DFT results

tetragonal CsN2 (I4/mmm, No. 139) | PET-OMAD-S (machine-learned potential) | atomic volume 25.4 A^3/atom
trigonal tellurium, +1.2% uniaxial strain parallel to [0001] | SevenNet-l3i5+D3(BJ) (machine-learned potential) (remark: doubtful: it relaxed to a cell whose proportions differ from the given one's by over 8%) | energy difference ΔE with respect to the unstrained lattice 0.034 meV atom⁻¹ | axial stress under uniaxial loading (tensile positive) 0.029 GPa
trigonal lutetium(III) fluoride (LuF3) (P-3c1, No. 165), +3.6% uniaxial strain parallel to [0001] | MACE-MPA-0 (machine-learned potential) | atomic volume 11.2 A^3/atom
hexagonal Ni6AuHg (P-6m2, No. 187) | PBEsol | atomic volume 12.3 A^3/atom
orthorhombic SrLaCuO4 (Cmmm, No. 65), (001) in-plane biaxial strain of -1.6% | r2SCAN | maximum first-shell bond length around lanthanum 2.756 Å | strain perpendicular to the (001) plane 1.516 %
orthorhombic TiV2NbO8 (Immm, No. 71) | r2SCAN | near-Fermi-level density of states (DOS, window half-width ≈ 0.4 eV) 0.334 states/eV per atom | spin polarization near the Fermi level 96.91 % | maximum local spin moment 1.395 μ_B
tetragonal PbSi2N4 (I-42d, No. 122) | MACE-MPA-0 (machine-learned potential) | atomic volume 12.2 A^3/atom
HfSn2STe4Se, freestanding sheet | revPBE (remark: doubtful: it includes the strain energy of another functional's geometry) | E_f -0.43 eV atom⁻¹
hexagonal LaMn3Si2 (P6/mmm, No. 191), spin-polarized, FM | PBE (remark: doubtful: it includes the strain energy of another functional's geometry) | E_f -0.36 eV atom⁻¹
tetragonal ordered MgSe0.25Te0.75 (P-4m2, No. 115) | PBEsol | average electron effective mass 0.19 m0
cubic ordered Ge2.5Si0.5N4 (F-43m, No. 216), +1% uniaxial strain parallel to [001] | PBE (remark: doubtful) | harmonic mean of the directional hole effective masses 0.704 m0
orthorhombic NiPtGeSi (Pmn21, No. 31) | LAK | near-Fermi-level density of states (DOS, window half-width ≈ 0.2 eV) 0.273 states/eV per atom